GeAsN3 in No. 4 was studied in DFT-r2SCAN, where its mean atomic volume equals 13.3 Å^3/atom.

CdAlSbS in No. 160 was studied in r²SCAN+rVV10, where its mean atomic volume equals 27.0 Å^3/atom.

Ag2SiO3 in No. 19 was studied in Meep, on r²SCAN with the gap of HSE06, where its flat-lens zone efficiency at λ = 365 nm equals 47.4 %.

W7Cr in No. 166 was studied in DFT-r2SCAN, where its net magnetic moment μ equals 0.00 Bohr magnetons per atom.

Co3AuSb12 in No. 148 was studied in DFT (LDA), where its net magnetic moment μ equals 0.00 Bohr magnetons per atom.

Cu2Al2TeS3 in No. 5 was studied in r²SCAN's bands fitted to HSE06's (with spin-orbit coupling), where its energy gap E_g of the band structure used, at the HSE06+SOC level equals 2.35 eV.

GeAs2Te4 in R-3m was studied in DFT-r2SCAN, where its mean atomic volume equals 28.9 Å^3/atom.

Within DFT-HSE06, AgZn2InPo4 in I-42m is found to have a mean atomic volume of 34.6 Å^3/atom.

Within r²SCAN+rVV10, HfTa2Te6 in No. 12 is found to have a calculated electronic band gap of 0.00 eV.

Within time-dependent r²SCAN, rock-salt BaSe is found to have a position of the main maximum of −Im(1/ε) in TD-DFT of 23.9 eV.

Y3Zn4Si4 in No. 71 was studied in DFT-r2SCAN, where its rigidity modulus equals 64 GPa and its tensile modulus equals 156 GPa.

Within DFT-r2SCAN, ScTcAl in No. 74 is found to have a line resistivity at 8 nm linewidth and 300 K (square cross-section, r2SCAN with any spin-orbit coupling correction) of 29.3 μΩ-cm, a r2SCAN Drude scattering time τ of electrons at room temperature, including any SOC correction of 8.4 fs, an electrical resistivity due to phonon scattering at 77 K in the Ziman approximation, using r2SCAN with any correction for spin-orbit interaction of 3.53 μΩ-cm, a plasma energy ħω_p (r2SCAN) of 4.82 eV, a d ln ρ_e-ph/dT at room temperature (r2SCAN, SOC-corrected where applicable) of 0.369 % per K and a r2SCAN electrical resistivity anisotropy ratio (max/min, including any SOC correction) of 1.30.